Calculated properties

With r2SCAN, we obtain for Pb3Y (space group Pm-3m) (remark: doubtful) a density of states within about 0.2 eV of the Fermi level of 0.514 states/eV per atom.
Calculations on Ni2HfSi2 (space group I4/mmm) with revPBE yield a density of states within about 0.2 eV of the Fermi level of 0.519 states/eV per atom.
Calculations on a (111) film of SrBi3 (about 12 Å thick) with PBE+D3(BJ) (remark: doubtful) yield a density of states within about 0.2 eV of the Fermi level of 0.697 states/eV per atom.
Calculations on a (0001)-cut slab of Ga (thickness ~12 Å, Al replacing the outermost Ga atoms) with r2SCAN+D4 (remark: doubtful) yield a density of states within about 0.2 eV of the Fermi level of 0.399 states/eV per atom.
Calculations on a ZnMnTe2(10-10) slab (space group P-3m1) (3.6 Å thick layer) with LDA yield a density of states within about 0.2 eV of the Fermi level of 0.503 states/eV per atom, a spin polarisation near the Fermi level of 15.16 % and a largest spin moment on one atom of 4.289 μB.
With PBE+D3(BJ), we obtain for SnCdTe3 (space group R3m) a density of states within about 0.2 eV of the Fermi level of 0.555 states/eV per atom.
With rSCAN, we obtain for a SnCdAs2(11-20) slab (space group R-3m) (8.0 Å thick layer) a density of states within about 0.2 eV of the Fermi level of 0.437 states/eV per atom.
Calculations on a hexagonal NiSe(10-10) slab (6.3 Å thick layer) with r2SCAN (remark: doubtful) yield a density of states within about 0.2 eV of the Fermi level of 0.617 states/eV per atom.
With r2SCAN, we obtain for a bcc Fe(110) slab (space group Im-3m) (5.9 Å thick layer) a density of states within about 0.2 eV of the Fermi level of 0.906 states/eV per atom, a spin polarisation near the Fermi level of -71.38 % and a largest spin moment on one atom of 2.828 μB.
Calculations on the (11-20) surface of RuCuAl4 (space group R-3m) (4.0 Å film) with PBE yield a density of states within about 0.2 eV of the Fermi level of 0.685 states/eV per atom.
Calculations on a MoTaN2(10-10) slab (space group P-3m1) (7.5 Å thick layer) with PBEsol yield a density of states within about 0.2 eV of the Fermi level of 0.432 states/eV per atom.
Calculations on the (0001) surface of CoNi3 (space group P63/mmc) (4.0 Å film) with WC yield a density of states within about 0.2 eV of the Fermi level of 1.526 states/eV per atom, a spin polarisation near the Fermi level of -75.42 % and a largest spin moment on one atom of 1.835 μB.
With r2SCAN, we obtain for an Al12Ta(001) slab (space group Im-3) (7.7 Å thick layer) a density of states within about 0.2 eV of the Fermi level of 0.379 states/eV per atom.
With LDA, we obtain for an AlBAs2(110) slab (space group C2/m) (10.5 Å thick layer) a density of states within about 0.2 eV of the Fermi level of 0.326 states/eV per atom.
Calculations on a (010)-cut slab of PtGe2 (thickness ~12 Å, Pb replacing the outermost Ge atoms) with PBEsol yield a density of states within about 0.2 eV of the Fermi level of 0.501 states/eV per atom.
Calculations on a NiSb2(010) slab (space group Pnnm) (15.9 Å thick layer) with r2SCAN yield a density of states within about 0.2 eV of the Fermi level of 0.460 states/eV per atom.